NaCsPH (#156), 1 GPa; DFT-PBEsol (remark: without LO-TO splitting); top zone-centre optical mode: 2162 cm⁻¹
Zn2SSe (P-4m2), +0.8% biaxial strain in the (001) plane; DFT-PBEsol; theoretical band gap Eg: 1.56 eV
GaInPSb (#25); CHGNet 0.3.0 (machine-learned potential) (remark: doubtful: it relaxed to a cell whose proportions differ from the given one's by over 8%); atomic volume: 27.4 A^3/atom
Sr2CaInN (P4/mmm); HSE12s; B0: 43 GPa
CoRbF6 (#166), using the RbIrF6 cell parameters; DFT-r2SCAN; average nearest-neighbor distance: 1.915 angstrom; average distance from the Co site to its 6 nearest neighbors: 1.751 angstrom
CuSbTe (#31); DFT-HSE06; atomic volume: 24.3 A^3/atom
ordered Hf0.5Zr0.5Pd (#47); DFT-HSE06; B0: 145 GPa
Zn2Zr3Y2 (#160); MS0 (remark: doubtful: the average over energy may be far from the value at the Fermi level itself, and can even change the other way); N(E) within ~0.2 eV of EF: 0.528 states/eV per atom